* PtCu4Al2 (R3m): DFT (PBEsol) density of states within about 0.2 eV of the Fermi level 0.334 states/eV per atom
* HfSnTe3S (Pm): rev-vdW-DF2 (remark: doubtful) density of states within about 0.2 eV of the Fermi level 0.222 states/eV per atom
* ordered Ti0.5Zr0.5Te2 (P2/m): rev-vdW-DF2 (remark: doubtful) density of states within about 0.2 eV of the Fermi level 0.380 states/eV per atom
* ordered NiGe0.25Si0.75 (Pm): DFT (PBE) density of states within about 0.2 eV of the Fermi level 0.256 states/eV per atom
* Nb2CSn MAX phase: WC density of states within about 0.2 eV of the Fermi level 0.449 states/eV per atom
* InLiSe (P4/mmm): MS2 density of states within about 0.2 eV of the Fermi level 0.352 states/eV per atom
* B2 TiRu (Pm-3m): revPBE density of states within about 0.2 eV of the Fermi level 0.255 states/eV per atom, mean Fermi velocity 6.908 10⁵ m/s, shear modulus (Hill average) 108.1 GPa, Young's modulus (Hill average) 276.4 GPa, elastic constant C11 404.7 GPa, elastic constant C12 110.1 GPa
* BaSrPt2As2 (P-3m1), -3% uniaxial strain along [11-20]: DFT (PBE) density of states within about 0.2 eV of the Fermi level 0.659 states/eV per atom, energy relative to the unstrained cell 6.926 meV/atom, uniaxial stress, positive in tension -2.688 GPa
* Pd3Au2NiSn2 (Pmm2): DFT (PBEsol) density of states within about 0.2 eV of the Fermi level 0.489 states/eV per atom
* MgLuIn3Tl3 (P-4m2): DFT (PBE) density of states within about 0.2 eV of the Fermi level 0.536 states/eV per atom
* MnCoPdNi (Pmmm), -2% biaxial strain in the (100) plane: DFT (LDA) density of states within about 0.2 eV of the Fermi level 1.462 states/eV per atom, mean Fermi velocity 2.154 10⁵ m/s, spin polarisation near the Fermi level -8.41 %, largest spin moment on one atom 3.030 μB
* ReTe2 (R3m): RPBE density of states within about 0.2 eV of the Fermi level 0.794 states/eV per atom, mean Fermi velocity 2.551 10⁵ m/s
* Pb4Ge5C (R3m): DFT (PBE) density of states within about 0.2 eV of the Fermi level 0.244 states/eV per atom
* TaWNi3Cu (R3m): DFT (r2SCAN) density of states within about 0.2 eV of the Fermi level 1.114 states/eV per atom
* TiF (Fm-3m), at 10 GPa: DFT (LDA) density of states within about 0.2 eV of the Fermi level 1.003 states/eV per atom, enthalpy relative to the P42/mmc structure 431.9 meV/atom
* VZr2NbSi4 (Pmmm): DFT (PBE) density of states within about 0.2 eV of the Fermi level 0.544 states/eV per atom
* L12 PtNi3 (Pm-3m), on the lattice of PtCu3: DFT (r2SCAN) density of states within about 0.2 eV of the Fermi level 1.319 states/eV per atom, mean Fermi velocity 2.752 10⁵ m/s, spin polarisation near the Fermi level -74.83 %, largest spin moment on one atom 0.920 μB
* CuMgO2 (P-6m2): RPBE density of states within about 0.2 eV of the Fermi level 0.484 states/eV per atom, mean Fermi velocity 2.819 10⁵ m/s
* ordered Hf0.2Ti0.8N (Immm), at 4 GPa: DFT (PBE) density of states within about 0.2 eV of the Fermi level 0.408 states/eV per atom
* PtIrGe2 (Pmc2_1): DFT (PBEsol) density of states within about 0.2 eV of the Fermi level 0.158 states/eV per atom
* Ta2Mo3Co3 (Amm2), at 9 GPa: DFT (PBEsol) density of states within about 0.2 eV of the Fermi level 1.183 states/eV per atom
* EuTiO3 (I4/mcm): DFT (LDA) (remark: doubtful) density of states within about 0.2 eV of the Fermi level 0.762 states/eV per atom, spin polarisation near the Fermi level 71.28 %
* KFe2Sb2 (I4/mmm): DFT (PBEsol) (remark: doubtful) density of states within about 0.2 eV of the Fermi level 0.419 states/eV per atom
* Al4AsPTe3 (P-6m2): DFT (r2SCAN) density of states within about 0.2 eV of the Fermi level 0.207 states/eV per atom